LaBiAl2O6 (Imm2), +3% uniaxial strain along [100] by RS-DDH+SOC => calculated minimum direct band gap 4.902 eV
MoTiP₂ (P3̄m1, No. 164) by HISS => average volume per atom 14.2 Å³/atom
TaVNi6 (Cmmm) by HSE06 => DOS near EF (about ±0.4 eV) 0.349 states/eV per atom, G_Hill 104.0 GPa, VRH Young's modulus 272.7 GPa, highest zone-center phonon frequency of the computed cell 287.2 cm⁻¹, energy of mixing ΔE_mix (reference states: TaNi₃ and VNi₃, both in space group I4/mmm) 14.11 meV per atom, Poisson's ratio (Hill) 0.311
delafossite CuLaO₂, -1.2% equibiaxial strain in (0001) by PET-OMAD-S (machine-learned potential) => lowest Γ-point phonon frequency excluding acoustic modes (imaginary reported as negative) 117.9 cm⁻¹
LaRh2PdB (P4/mmm) by HSE06 => calculated electronic band gap 0.00 eV
GaPS2Se2 (P1), on the lattice of AlPS2Se2 by HSE06 => calculated electronic band gap 2.89 eV
YMgNO (Pmc2₁, No. 26) by PBEsol => electron band mass 0.30 m₀
CdPb₂S₃ (Immm, No. 71), +4.5% equibiaxial strain in (001) by HSE06 => calculated minimum direct band gap 1.669 eV, ΔE vs. the undeformed cell 31.84 meV per atom, avg. in-plane stress (+ = tension) 4.406 GPa
ZnPtBa (Cmcm, No. 63) by r²SCAN => lattice constant a 4.429 Å, b-axis lattice constant 7.705 Å, c-axis lattice parameter 9.158 Å, density 8.453 g/cm3, average nearest-neighbor distance 2.853 Å, avg. distance from Zn to its 3 NNs 2.563 Å
ZrBa₆Se₆S₂ (I4/mmm, No. 139) by vdW-DF3-opt1 => energy of mixing ΔE_mix (reference states: Ba₆ZrS₈ and Ba₆ZrSe₈, both in space group Fm3̄m) 8.937 meV per atom
Tl2SrPb2Se4 (C2/m) by r²SCAN+rVV10 => calculated electronic band gap 0.98 eV
MgLiRbO₂ (C2/m, No. 12) by PBEsol => electron band mass 0.39 m₀
B5N3As2 (Amm2) by HSE06 => calculated electronic band gap 0.00 eV
Sn₃ZrO₈ (Pmmm, No. 47) by r²SCAN (remark: doubtful: two programs disagree under PBEsol) => mean bond length between the Zr site and its 6 nearest neighbours 2.091 Å
HgCs₂F₅ (P4/mmm, No. 123) by vdW-DF3-opt2 => average volume per atom 22.9 Å³/atom
ZnMg₄Se₅ (R3m, No. 160) by HISS => lowest Γ-point phonon frequency excluding acoustic modes (imaginary reported as negative) 34.87 cm⁻¹
MgCd₆Se₃Te₄ (R3m, No. 160) by r²SCAN => directionally averaged hole effective mass (harmonic mean) 0.294 m₀
Rh₃IrP₄S₄ (R3, No. 146) by PBEsol => mean high-frequency relative permittivity 16.48, long-wavelength index of refraction (isotropic average) 4.060
Zn₂Cd₂MgTe₅ (R3m, No. 160) by vdW-DF2 => calculated minimum direct band gap 0.737 eV
InLa₂SbTe₆ (Cm, No. 8) by r²SCAN+D3(BJ) (remark: doubtful) => electron band mass 0.45 m₀
LaCaBa₁₀ (I4/mmm, No. 139), -1% equibiaxial strain in (100) by r²SCAN => average volume per atom 58.9 Å³/atom
Cd3Hg2SeTe4 (R3m) by r²SCAN => average volume per atom 34.0 Å³/atom
ScInSSe (R3m) by HSE06 => calculated minimum direct band gap 1.999 eV
K3LuBr6 (R3) by LDA (remark: doubtful) => directionally averaged hole effective mass (harmonic mean) 1.276 m₀